Calculated properties

## α-NbO₂, chlorine at an interstitial site (Clᵢ)
DD-RSH-CAM results
remark: the guest may have taken a host atom's site; this charge state isn't settled
closest chlorine–niobium distance, charge state +7: 2.42 angstrom